Relaxed structures from a DFT study of C on Hf's site near the interface of amorphous HfO2 on amorphous SiO2

They can include metastable forms and reference structures, such as a clean host or a free molecule. Learned potentials proposed many of the starting structures, and made any amorphous part.

A periodic cell (CHf39O150Si35, charge -4), relaxed in r2SCAN:
225
Lattice="11 0 0 0 11 0 0 0 24.3671" pbc="T T T"
O 6.923 3.609 0.002
O 3.26 2.632 0.123
Hf 8.008 7.264 0.146
Si 7.923 2.33 0.169
O 5.327 9.796 0.194
O 0.817 8.955 0.421
O 0.989 3.291 0.522
C 3.22 0.331 0.595
Hf 4.332 7.752 0.84
O 7.006 1.196 0.942
O 1.977 0.413 1.144
O 9.223 2.793 1.051
Hf 10.523 4.641 1.129
O 6.339 7.83 1.308
Hf 0.001 10.568 1.324
O 8.656 5.707 1.446
O 8.99 8.58 1.397
Hf 7.22 9.936 1.442
O 4 0.793 1.624
O 9.089 0.071 1.881
Hf 2.384 2.35 1.974
O 3.18 8.993 2.103
O 0.611 5.922 2.233
O 3.487 6.581 2.429
O 4.254 3.309 2.606
O 0.222 1.343 2.746
Hf 5.72 1.889 2.694
O 0.273 9.186 2.892
O 5.728 10.738 2.902
Hf 9.273 1.824 3.004
O 7.375 2.992 2.961
Hf 1.774 7.684 3.133
O 9.85 4.101 3.207
Hf 7.938 4.96 3.251
O 7.578 9.184 3.317
O 1.557 3.542 3.351
Hf 9.421 8.352 3.351
Hf 3.646 10.387 3.45
Hf 4.062 5.109 3.697
O 6.033 5.486 3.693
O 2.652 1.089 3.819
O 8.19 0.6 4.267
Hf 0.412 5.072 4.261
O 8.416 6.704 4.27
O 10.97 7.176 4.363
O 2.233 5.989 4.576
O 2.641 8.782 4.584
O 5.49 1.65 4.657
Hf 6.622 10.133 4.811
Hf 1.196 1.989 4.923
O 10.075 2.262 5.06
O 4.621 10.156 5.166
O 3.846 3.852 5.317
O 9.361 9.162 5.27
O 7.759 4.452 5.447
O 6.142 8.176 5.369
O 0.382 0.16 5.635
O 4.51 6.254 5.582
Hf 6.582 6.255 5.702
O 1.241 3.876 5.766
Hf 9.268 0.305 5.969
O 10.239 5.36 5.975
Hf 4.089 8.345 6.126
Hf 9.885 7.361 6.156
Hf 4.501 2.19 6.316
Hf 9.247 3.606 6.525
O 2.444 1.642 6.582
Hf 2.732 5.135 6.577
O 7.343 10.666 6.604
O 8.46 1.843 7.032
O 8.103 6.877 7.027
O 0.465 8.067 7.154
Hf 0.912 10.099 7.219
O 3.085 7.009 7.39
O 2.827 9.683 7.36
O 4.934 0.591 7.473
O 5.933 2.955 7.573
O 9.831 10.336 7.708
O 5.153 8.662 7.802
O 0.063 3.05 7.989
O 3.426 3.68 7.95
O 1.249 5.495 8.04
O 5.877 5.759 8.023
Hf 6.833 1.04 8.099
O 8.869 4.271 8.404
Hf 1.89 2.186 8.499
O 0.87 0.465 8.684
Hf 1.684 7.42 8.824
Hf 7.8 6.015 8.871
Hf 4.295 10.19 8.965
Hf 5.123 4.041 9.223
Hf 10.846 4.62 9.24
O 9.786 6.469 9.314
Hf 4.969 7.423 9.407
O 6.379 10.612 9.422
O 3.342 1.19 9.53
O 8.516 1.24 9.572
O 0.403 8.93 9.609
O 3.187 8.451 9.67
Hf 10.033 10.782 9.691
O 3.799 5.759 9.925
O 7.01 7.523 9.879
O 5.962 2.226 10.056
O 6.917 4.618 10.158
O 1.412 3.498 10.275
O 1.071 6.252 10.518
Hf 7.957 2.884 10.607
O 8.986 9.276 10.619
O 9.846 3.659 10.897
Hf 10.32 7.713 10.886
Hf 6.833 9.325 10.869
O 3.993 3.611 11.025
O 10.815 0.834 11.151
Hf 4.23 1.632 11.336
O 4.224 10.482 11.267
Hf 2.614 5.066 11.408
O 5.1 8.05 11.578
Hf 0.292 2.558 11.836
O 9.004 6.61 12.014
O 7.214 10.833 12.165
O 2.386 1.755 12.327
Si 4.245 9.215 12.286
O 7.825 2.364 12.469
O 0.31 7.973 12.575
O 5.379 1.582 12.948
O 1.031 4.295 12.954
O 3.475 5.898 13.013
O 2.87 8.777 13.019
Si 6.925 1.124 13.05
O 7.282 8.213 13.1
Si 8.402 7.069 13.408
O 5.168 9.704 13.57
Si 1.843 1.422 13.839
O 0.326 1.933 13.767
Si 0.058 7.604 14.109
Si 6.171 8.642 14.231
O 1.883 10.871 14.17
O 9.632 4.126 14.297
O 7.725 5.874 14.274
Si 0.24 4.528 14.383
Si 4.315 6.025 14.367
O 9.473 7.797 14.402
Si 2.28 9.355 14.414
O 5.363 7.271 14.512
O 7.334 0.873 14.617
O 5.074 4.598 14.612
O 0.422 6.115 14.584
O 2.796 2.193 14.886
O 0.988 8.588 14.982
Si 8.43 4.753 15.202
O 7.011 9.363 15.433
O 3.38 9.288 15.598
O 3.416 6.242 15.726
O 7.227 3.822 15.822
O 0.708 3.895 15.807
Si 7.601 10.856 15.816
Si 5.602 3.92 15.987
O 4.933 2.468 16.307
O 9.166 10.971 16.273
Si 3.376 2.02 16.377
O 9.219 5.4 16.465
O 3.071 0.534 16.906
O 0.269 1.472 16.897
Si 0.872 2.986 17.122
Si 3.343 9.961 17.058
O 6.84 0.298 17.181
O 5.045 4.844 17.223
Si 4.142 6.207 17.178
O 2.478 2.941 17.374
O 5.214 7.393 17.434
Si 9.933 0.739 17.484
O 4.753 9.882 17.753
Si 8.92 5.807 17.992
O 7.514 6.533 18.026
O 2.333 9.112 17.988
O 9.09 1.949 18.201
O 3.023 6.48 18.312
Si 6.151 10.365 18.291
O 0.145 3.538 18.475
O 10.067 6.78 18.551
Si 6.382 7.505 18.552
O 6.991 9.006 18.564
O 10.234 10.684 18.67
O 8.738 4.475 18.878
Si 2.585 7.888 19.039
Si 9.669 3.188 19.089
O 5.901 0.145 19.661
O 1.217 7.586 19.763
O 5.884 7.052 20.02
Si 10.657 7.334 19.956
O 3.685 8.386 20.119
Si 9.86 10.349 20.226
O 9.998 8.749 20.378
O 8.319 10.7 20.576
O 9.628 2.869 20.681
O 7.151 2.037 20.82
Si 6.919 0.448 20.87
O 10.421 6.209 21.087
Si 4.734 7.573 21.066
O 10.8 0.259 21.163
Si 8.309 2.811 21.637
O 3.92 6.339 21.681
O 7.74 4.273 21.966
O 5.474 8.527 22.134
O 6.238 0.012 22.257
O 1.61 10.106 22.519
Si 0.631 0.404 22.571
O 1.406 1.869 22.598
O 5.113 4.242 22.571
O 2.457 4.373 22.741
Si 10.63 6.604 22.672
O 1 7.465 22.668
Si 3.852 5.241 22.892
O 8.502 1.999 23.036
Si 6.6 4.588 23.096
O 9.374 7.464 23.118
Si 6.072 9.659 23.141
Si 1.663 8.747 23.44
O 6.762 6.118 23.468
Si 2.014 3.037 23.571
O 10.66 5.313 23.658
O 3.184 8.376 23.723
O 7.545 9.273 23.749
O 10.689 0.322 23.862
O 4.075 5.939 24.31

A periodic cell (CHf39O150Si35, charge -2), relaxed in r2SCAN:
225
Lattice="11 0 0 0 11 0 0 0 24.3671" pbc="T T T"
Si 8.27 2.429 0.108
Hf 7.809 7.357 0.234
O 2.038 2.834 0.3
O 4.685 1.731 0.547
O 0.967 8.991 0.569
O 7.377 1.264 0.845
O 9.526 2.904 1.049
Hf 4.134 7.343 1.028
O 6.04 7.649 1.245
Hf 10.398 4.896 1.27
O 8.606 5.801 1.5
O 8.908 8.599 1.467
Hf 0.403 10.656 1.507
Hf 7.664 10.24 1.583
O 2.324 0.285 1.726
O 9.425 0.166 1.98
Hf 2.644 2.3 2.162
Hf 5.758 1.906 2.395
O 0.525 6.056 2.39
O 3.232 6.349 2.529
O 3.269 8.809 2.455
O 5.809 10.783 2.463
O 4.391 3.437 2.56
O 0.427 1.559 2.926
O 7.496 2.977 2.924
O 0.262 9.158 3.002
Hf 9.402 1.95 3.095
Hf 3.779 10.705 3.099
O 9.856 4.177 3.278
Hf 7.832 4.904 3.325
O 1.806 3.714 3.424
Hf 1.758 7.742 3.428
O 7.632 9.313 3.401
Hf 9.425 8.32 3.458
O 5.948 5.503 3.65
Hf 3.94 4.996 3.812
O 8.263 0.64 4.236
O 2.901 1.269 4.17
O 8.291 6.74 4.291
Hf 0.416 5.08 4.399
O 5.621 1.381 4.483
O 10.86 7.12 4.54
O 2.192 6.016 4.787
Hf 6.518 10.313 4.752
O 4.478 10.078 4.917
Hf 1.217 2.04 4.956
O 10.044 2.344 5.117
O 2.171 8.719 5.137
O 7.663 4.438 5.397
O 6.117 8.321 5.39
O 9.447 9.102 5.358
O 0.335 0.215 5.492
O 3.945 3.8 5.49
Hf 6.548 6.418 5.547
O 4.503 6.328 5.61
O 1.262 3.88 5.861
Hf 9.274 0.286 5.972
Hf 4.408 1.894 6.013
O 10.161 5.299 6.1
Hf 4.063 8.416 6.143
Hf 9.817 7.3 6.336
Hf 9.084 3.581 6.523
O 2.43 1.636 6.638
O 7.324 10.607 6.553
Hf 2.75 5.127 6.725
Hf 1.02 9.861 6.776
O 8.394 1.769 7.052
O 7.938 6.747 7.068
O 0.446 7.953 7.296
O 2.905 9.774 7.314
O 4.916 0.437 7.388
O 5.838 2.722 7.448
O 3.15 7.005 7.558
O 9.944 10.232 7.603
O 5.095 8.662 7.893
O 10.992 2.958 8.021
Hf 6.797 0.904 8.113
O 3.296 3.719 8.117
O 1.203 5.49 8.083
O 5.633 5.649 8.264
O 8.76 4.155 8.433
O 1.047 0.203 8.451
Hf 1.776 2.096 8.505
Hf 7.671 5.908 8.945
Hf 4.03 10.355 8.93
Hf 1.701 7.327 8.996
Hf 5.117 3.773 9.067
Hf 10.778 4.579 9.217
O 9.64 6.413 9.269
Hf 4.807 7.337 9.337
O 8.459 0.985 9.531
O 3.399 1.282 9.492
O 6.113 10.384 9.499
Hf 10.274 10.597 9.54
O 3.16 8.631 9.657
O 6.862 7.477 9.847
O 0.414 8.81 9.768
O 5.99 2.057 9.978
O 3.341 6.101 10.048
O 6.88 4.438 10.153
O 1.367 3.487 10.283
Hf 8.008 2.748 10.481
O 9.016 9.201 10.545
O 0.831 6.128 10.584
O 0.005 0.915 10.811
O 9.809 3.629 10.862
O 4.029 3.692 10.92
Hf 10.276 7.556 10.927
Hf 7.04 9.31 10.896
O 5.101 8.34 11.301
O 3.929 10.632 11.309
Hf 4.226 1.705 11.377
Hf 2.506 4.99 11.449
Hf 0.242 2.539 11.81
O 8.911 6.552 12.05
Si 4.17 9.319 12.21
O 7.247 10.784 12.16
O 2.399 1.909 12.323
O 7.961 2.272 12.37
O 0.257 7.964 12.581
O 5.479 1.615 12.893
O 0.925 4.29 12.933
Si 7.014 1.12 13.016
O 7.214 8.189 13.033
O 2.911 8.658 12.998
O 3.395 5.807 13.056
Si 8.339 7.062 13.44
O 5.144 9.739 13.477
O 0.295 1.777 13.682
Si 1.847 1.397 13.789
O 2.043 10.834 13.987
Si 0.008 7.645 14.122
Si 6.099 8.649 14.171
O 9.575 4.152 14.29
O 7.659 5.907 14.344
Si 0.173 4.576 14.362
Si 4.265 5.998 14.384
O 5.279 7.286 14.413
O 9.414 7.838 14.392
Si 2.314 9.315 14.368
O 7.452 0.849 14.559
O 5.06 4.593 14.634
O 0.37 6.154 14.597
O 2.761 2.153 14.873
O 0.966 8.648 14.947
Si 8.381 4.753 15.224
O 6.972 9.347 15.355
O 3.379 9.253 15.591
O 0.714 3.876 15.711
O 7.206 3.782 15.817
O 3.435 6.242 15.78
Si 7.617 10.814 15.765
Si 5.583 3.888 15.997
O 4.911 2.432 16.282
O 9.159 10.838 16.313
Si 3.36 1.975 16.357
O 9.173 5.392 16.482
O 0.267 1.447 16.763
O 3.046 0.488 16.883
O 6.763 0.308 17.045
Si 0.87 2.958 17.015
Si 3.32 9.916 17.061
Si 4.186 6.185 17.22
O 2.462 2.913 17.329
O 5.059 4.803 17.252
Si 10.01 0.654 17.437
O 5.289 7.351 17.453
O 4.71 9.863 17.812
Si 8.93 5.717 18.037
O 2.322 9.047 17.992
O 9.138 1.824 18.18
O 7.614 6.58 18.184
Si 6.133 10.413 18.215
O 0.124 3.533 18.334
O 3.084 6.46 18.374
O 7.005 9.077 18.496
O 10.183 6.528 18.621
Si 6.44 7.561 18.575
O 10.499 10.66 18.626
O 8.674 4.333 18.826
Si 9.704 3.112 18.997
Si 2.581 7.854 19.075
O 5.97 0.309 19.538
O 1.227 7.54 19.828
Si 10.67 7.235 19.987
O 5.947 7.205 20.074
Si 9.941 10.249 20.107
O 3.645 8.374 20.184
O 9.912 8.645 20.218
O 8.423 10.763 20.24
Si 7.104 0.567 20.643
O 9.854 2.842 20.592
O 7.372 2.139 20.758
Si 4.758 7.631 21.097
O 10.408 6.257 21.239
O 10.762 10.954 21.289
Si 8.569 2.86 21.576
O 4.088 6.322 21.74
O 8.028 4.334 21.918
O 6.573 0.077 22.072
O 5.393 8.695 22.158
O 1.323 1.779 22.278
O 2.847 4.025 22.451
O 5.392 4.17 22.508
Si 0.681 0.292 22.585
O 1.794 10.098 22.642
Si 4.061 5.081 22.798
Si 10.612 6.691 22.808
O 0.999 7.539 22.79
O 3.696 1.478 22.961
O 8.818 2.068 22.979
Si 6.858 4.613 23.013
Si 5.979 9.927 22.995
Si 2.403 2.626 23.123
O 9.335 7.513 23.31
O 6.845 6.152 23.364
Si 1.767 8.744 23.571
O 10.756 5.383 23.779
C 4.439 1.028 23.912
O 3.283 8.329 23.913
O 4.83 10.773 23.864
O 10.973 0.356 24.024
O 7.113 9.445 24.05
O 7.231 3.677 24.313
O 4.026 5.641 24.293

A periodic cell (CHf39O150Si35, charge -1, net moment 1 μB), relaxed in r2SCAN:
225
Lattice="11 0 0 0 11 0 0 0 24.3671" pbc="T T T"
O 6.852 3.598 0.027
O 3.191 2.679 0.121
O 5.261 10.307 0.15
C 4.151 0.124 0.203
Si 7.896 2.357 0.177
Hf 7.878 7.298 0.156
O 0.909 3.271 0.461
O 0.86 9.037 0.49
Hf 4.189 7.512 0.861
O 7.013 1.216 1.002
O 9.181 2.811 1.084
Hf 10.493 4.628 1.101
O 6.112 8.021 1.217
O 3.916 0.599 1.425
O 8.847 8.57 1.442
Hf 0.046 10.624 1.396
O 8.573 5.746 1.454
Hf 7.263 10.02 1.528
O 9.102 0.068 1.939
Hf 2.31 2.215 1.855
O 3.114 8.883 2.096
O 0.586 5.889 2.241
O 3.385 6.455 2.441
O 4.276 3.205 2.602
O 0.25 1.386 2.756
Hf 5.746 1.883 2.782
O 0.223 9.152 2.929
O 5.69 10.744 2.905
Hf 9.259 1.848 3.032
O 7.38 2.977 3.03
O 9.82 4.094 3.203
Hf 7.91 4.96 3.225
Hf 1.704 7.627 3.156
O 1.627 3.502 3.314
Hf 9.38 8.339 3.382
O 7.534 9.202 3.388
Hf 3.627 10.285 3.394
O 5.987 5.457 3.636
O 2.693 1.015 3.692
Hf 4.02 4.991 3.669
O 8.155 0.603 4.293
Hf 0.41 4.993 4.256
O 8.339 6.688 4.301
O 10.907 7.102 4.361
O 2.204 5.943 4.611
O 2.622 8.718 4.609
O 5.55 1.571 4.747
Hf 1.224 1.957 4.84
Hf 6.565 10.173 4.862
O 10.058 2.255 5.071
O 4.563 10.135 5.161
O 3.891 3.802 5.331
O 9.374 9.114 5.31
O 6.115 8.194 5.439
O 0.352 0.145 5.531
O 7.68 4.425 5.459
O 4.496 6.235 5.562
O 1.274 3.804 5.75
Hf 6.566 6.244 5.657
Hf 9.243 0.3 5.974
O 10.22 5.277 5.973
Hf 4.1 8.323 6.128
Hf 9.862 7.284 6.164
Hf 4.501 2.145 6.344
O 2.462 1.578 6.525
Hf 9.154 3.572 6.512
Hf 2.751 5.112 6.554
O 7.337 10.615 6.667
O 8.074 6.801 7.035
O 8.422 1.79 7.083
O 0.478 8.016 7.121
Hf 0.881 10.052 7.074
O 2.8 9.66 7.366
O 4.927 0.498 7.522
O 3.169 6.964 7.454
O 5.953 2.838 7.604
O 9.88 10.318 7.681
O 3.434 3.637 7.924
O 5.094 8.701 7.892
O 0.032 3.003 7.977
O 1.254 5.479 8
O 5.841 5.737 8.064
Hf 6.826 0.933 8.198
Hf 1.85 2.192 8.428
O 8.841 4.23 8.406
O 0.957 0.387 8.589
Hf 1.681 7.394 8.781
Hf 7.807 5.992 8.899
Hf 4.045 10.296 8.941
Hf 5.133 3.97 9.22
Hf 10.839 4.589 9.204
O 9.79 6.444 9.286
Hf 4.926 7.327 9.329
O 3.346 1.24 9.47
O 8.463 1.07 9.607
O 0.429 8.9 9.609
O 6.135 10.402 9.575
O 3.202 8.44 9.67
Hf 10.169 10.725 9.658
O 6.961 7.541 9.817
O 3.818 5.743 9.914
O 5.98 2.153 10.049
O 1.411 3.506 10.242
O 6.916 4.567 10.151
O 1.091 6.243 10.485
Hf 7.988 2.842 10.563
O 9.079 9.24 10.624
O 9.847 3.653 10.858
Hf 10.412 7.63 10.903
O 10.896 0.882 11.036
O 4.016 3.607 10.995
Hf 7.083 9.322 10.98
O 3.904 10.548 11.238
O 5.15 8.301 11.293
Hf 4.21 1.636 11.355
Hf 2.604 5.03 11.418
Hf 0.296 2.581 11.845
O 8.989 6.636 11.972
Si 4.197 9.278 12.192
O 7.339 10.854 12.173
O 2.388 1.878 12.316
O 7.86 2.39 12.433
O 0.369 7.923 12.574
O 5.422 1.541 12.89
Si 6.983 1.157 13.047
O 0.998 4.331 12.95
O 3.482 5.883 12.978
O 7.272 8.227 13.024
O 2.947 8.669 13.017
Si 8.411 7.087 13.385
O 5.206 9.744 13.409
O 0.321 1.869 13.729
Si 1.861 1.427 13.817
O 2.032 10.86 13.99
Si 0.078 7.638 14.125
Si 6.15 8.682 14.171
O 9.619 4.182 14.297
O 7.716 5.92 14.257
O 9.481 7.852 14.342
Si 0.224 4.577 14.402
Si 4.304 6.046 14.353
O 5.338 7.317 14.407
Si 2.345 9.348 14.376
O 7.381 0.917 14.598
O 5.067 4.629 14.604
O 0.427 6.158 14.627
O 2.777 2.207 14.876
O 1.006 8.663 14.947
Si 8.408 4.798 15.21
O 6.994 9.403 15.352
O 3.425 9.312 15.579
O 3.424 6.301 15.711
O 0.698 3.9 15.791
O 7.209 3.857 15.808
Si 7.588 10.885 15.804
Si 5.582 3.948 15.989
O 4.911 2.495 16.289
O 9.128 10.973 16.324
Si 3.358 2.036 16.374
O 9.17 5.472 16.466
O 3.039 0.54 16.866
O 0.236 1.497 16.882
O 6.739 0.331 17.101
Si 0.854 3.001 17.121
Si 3.311 9.972 17.053
O 5.022 4.877 17.215
Si 4.13 6.246 17.18
O 2.459 2.953 17.368
O 5.206 7.427 17.446
Si 9.927 0.755 17.512
O 4.682 9.904 17.824
O 2.279 9.107 17.947
Si 8.887 5.84 18.012
O 7.49 6.578 18.104
O 9.085 1.947 18.259
O 3.004 6.512 18.31
Si 6.101 10.427 18.263
O 0.128 3.566 18.466
O 6.966 9.084 18.537
O 10.048 6.801 18.563
Si 6.362 7.579 18.574
O 10.279 10.704 18.688
O 8.714 4.487 18.865
Si 2.534 7.913 19.032
Si 9.664 3.219 19.104
O 5.891 0.282 19.596
O 1.183 7.604 19.788
Si 10.617 7.37 19.965
O 5.868 7.195 20.071
O 3.611 8.43 20.135
Si 9.836 10.378 20.224
O 9.954 8.781 20.399
O 8.288 10.758 20.509
O 9.65 2.959 20.714
Si 6.929 0.571 20.779
O 7.181 2.151 20.798
O 10.352 6.271 21.119
Si 4.673 7.652 21.082
O 10.706 0.283 21.232
Si 8.33 2.892 21.659
O 3.913 6.388 21.713
O 7.746 4.34 22.048
O 6.248 0.133 22.18
O 5.349 8.643 22.2
O 1.389 1.866 22.533
O 5.083 4.225 22.522
O 1.512 10.043 22.489
Si 0.623 0.408 22.574
O 2.402 4.337 22.635
Si 10.531 6.637 22.7
Si 3.792 5.189 22.814
O 0.93 7.445 22.795
O 8.486 2.037 23.052
Si 6.539 4.588 23.119
Si 6.028 9.819 23.055
O 9.261 7.492 23.168
Si 1.963 3.033 23.514
Si 1.627 8.75 23.476
O 3.517 0.301 23.581
O 6.61 6.114 23.566
O 10.545 5.327 23.661
O 3.168 8.395 23.792
O 7.378 9.373 23.825
O 10.804 0.399 23.964
O 3.92 5.787 24.296

A periodic cell (CHf39O150Si35, charge -1, net moment 1 μB), relaxed in r2SCAN:
225
Lattice="11 0 0 0 11 0 0 0 24.3671" pbc="T T T"
Si 8.217 2.458 0.125
Hf 7.789 7.408 0.21
O 1.973 2.889 0.303
O 0.944 8.994 0.556
O 4.584 1.725 0.724
O 7.322 1.323 0.923
Hf 4.122 7.319 0.995
O 9.479 2.928 1.062
O 6.013 7.683 1.23
Hf 10.349 4.921 1.258
O 8.875 8.66 1.447
Hf 0.375 10.666 1.475
O 8.588 5.887 1.558
Hf 7.617 10.276 1.6
O 2.323 0.299 1.664
O 9.394 0.179 1.957
Hf 2.555 2.319 2.145
O 0.539 6.025 2.355
O 3.217 8.8 2.434
O 3.224 6.351 2.518
O 5.732 10.839 2.53
Hf 5.793 1.959 2.586
O 4.347 3.389 2.641
O 0.394 1.558 2.868
O 7.458 3.051 2.965
O 0.23 9.163 2.976
Hf 9.378 1.968 3.073
Hf 3.715 10.62 3.087
O 9.817 4.196 3.276
O 1.718 3.682 3.391
Hf 7.841 4.998 3.399
Hf 1.702 7.719 3.405
Hf 9.388 8.339 3.421
O 7.558 9.298 3.389
O 5.945 5.523 3.728
Hf 3.955 5.046 3.828
O 2.835 1.228 4.057
O 8.19 0.658 4.188
Hf 0.396 5.06 4.38
O 8.294 6.771 4.403
O 10.834 7.113 4.456
O 5.575 1.429 4.592
O 2.164 6.007 4.77
Hf 6.464 10.26 4.787
Hf 1.209 2.016 4.94
O 4.433 10.032 4.891
O 10.017 2.342 5.092
O 2.143 8.729 5.105
O 9.434 9.147 5.293
O 0.29 0.221 5.436
O 3.897 3.807 5.452
O 7.663 4.467 5.473
O 6.084 8.271 5.454
O 4.444 6.314 5.609
Hf 6.498 6.348 5.743
O 1.24 3.858 5.84
Hf 9.219 0.3 5.933
O 10.164 5.307 6.082
Hf 4.429 1.995 6.184
Hf 9.772 7.308 6.244
Hf 4.019 8.382 6.151
O 2.421 1.597 6.608
Hf 9.117 3.573 6.561
O 7.288 10.625 6.553
Hf 2.723 5.093 6.709
Hf 0.961 9.877 6.731
O 8.371 1.776 7.051
O 8.005 6.826 7.12
O 0.402 7.955 7.221
O 4.881 0.412 7.439
O 2.808 9.655 7.406
O 5.834 2.755 7.513
O 3.16 6.96 7.55
O 9.892 10.232 7.557
O 5.068 8.668 7.889
O 10.989 2.979 8.001
O 3.322 3.629 8.047
O 1.212 5.49 8.074
O 5.799 5.688 8.052
Hf 6.767 0.921 8.155
O 0.97 0.226 8.351
Hf 1.763 2.058 8.509
O 8.778 4.157 8.469
Hf 1.651 7.399 8.851
Hf 7.755 5.938 8.96
Hf 4.021 10.274 8.966
Hf 5.072 3.9 9.176
Hf 10.816 4.564 9.237
O 9.734 6.392 9.339
Hf 4.873 7.296 9.329
O 8.44 1.025 9.541
O 3.332 1.184 9.496
O 6.111 10.381 9.537
Hf 10.238 10.636 9.492
O 3.187 8.451 9.715
O 0.421 8.876 9.696
O 6.91 7.493 9.83
O 3.784 5.727 9.948
O 5.961 2.102 9.98
O 6.852 4.513 10.161
O 1.392 3.511 10.268
Hf 7.988 2.797 10.487
O 1.061 6.247 10.551
O 9.054 9.211 10.552
O 0.065 0.961 10.693
O 9.827 3.618 10.874
Hf 10.371 7.613 10.94
Hf 7.073 9.3 10.929
O 4.007 3.563 10.993
O 5.144 8.278 11.299
O 3.905 10.525 11.276
Hf 4.222 1.604 11.373
Hf 2.589 4.988 11.424
Hf 0.278 2.523 11.805
O 8.996 6.584 12.03
Si 4.192 9.241 12.208
O 7.316 10.796 12.155
O 2.392 1.816 12.308
O 7.91 2.315 12.365
O 0.298 8.021 12.609
O 5.464 1.536 12.891
O 0.981 4.26 12.917
Si 7.02 1.119 13.016
O 3.451 5.822 13.016
O 7.269 8.188 13.021
O 2.954 8.598 13.035
Si 8.397 7.057 13.425
O 5.19 9.713 13.434
O 0.291 1.734 13.656
Si 1.842 1.338 13.785
O 2.03 10.777 13.991
Si 0.049 7.637 14.142
Si 6.145 8.641 14.159
O 9.609 4.137 14.275
Si 0.209 4.551 14.345
O 7.701 5.886 14.292
Si 4.305 6 14.365
O 5.334 7.274 14.398
O 9.454 7.821 14.405
Si 2.354 9.274 14.397
O 7.468 0.862 14.555
O 5.077 4.586 14.605
O 0.41 6.13 14.552
O 2.753 2.112 14.857
O 1.022 8.594 14.999
Si 8.406 4.74 15.201
O 7.003 9.351 15.339
O 3.44 9.255 15.599
O 0.73 3.86 15.705
O 7.221 3.776 15.786
O 3.467 6.256 15.752
Si 7.628 10.824 15.761
Si 5.599 3.884 15.972
O 4.918 2.431 16.248
Si 3.371 1.965 16.34
O 9.164 10.851 16.313
O 9.168 5.395 16.469
O 0.277 1.44 16.774
O 3.07 0.483 16.884
O 6.753 0.31 17.028
Si 0.885 2.95 17.018
Si 3.344 9.914 17.072
O 5.077 4.806 17.223
Si 4.206 6.191 17.202
O 2.479 2.908 17.314
Si 10.013 0.657 17.445
O 5.308 7.354 17.455
O 4.717 9.856 17.852
Si 8.934 5.717 18.029
O 2.323 9.044 17.978
O 9.148 1.826 18.198
O 7.616 6.571 18.211
Si 6.148 10.418 18.213
O 0.145 3.525 18.342
O 3.098 6.463 18.352
O 7.034 9.087 18.482
O 10.187 6.538 18.6
Si 6.455 7.576 18.58
O 10.472 10.65 18.632
O 8.698 4.335 18.828
Si 9.723 3.114 19.01
Si 2.581 7.849 19.059
O 5.991 0.323 19.529
O 1.23 7.526 19.816
Si 10.67 7.236 19.971
O 5.957 7.26 20.09
Si 9.931 10.247 20.118
O 3.63 8.382 20.179
O 9.917 8.644 20.229
O 8.415 10.752 20.315
O 9.861 2.846 20.612
Si 7.096 0.585 20.657
O 7.377 2.155 20.759
Si 4.75 7.665 21.097
O 10.393 6.259 21.225
O 10.78 10.967 21.274
Si 8.57 2.868 21.587
O 4.093 6.348 21.745
O 8.048 4.349 21.932
O 6.5 0.135 22.081
O 5.35 8.739 22.18
O 1.36 1.773 22.277
O 2.86 4.026 22.45
O 5.406 4.189 22.473
Si 0.693 0.295 22.568
O 1.797 10.094 22.639
Si 4.073 5.088 22.774
Si 10.588 6.697 22.789
O 0.986 7.529 22.787
O 8.768 2.071 23.005
Si 6.861 4.64 23.001
Si 5.948 9.97 23.008
O 3.71 1.504 23.077
Si 2.395 2.648 23.14
O 9.325 7.536 23.305
O 6.839 6.179 23.358
Si 1.747 8.739 23.56
O 10.702 5.388 23.768
O 3.263 8.326 23.913
O 10.971 0.373 24.003
C 4.406 1.044 24.05
O 4.861 10.818 23.978
O 7.098 9.492 24.052
O 7.205 3.721 24.321
O 4.043 5.62 24.284
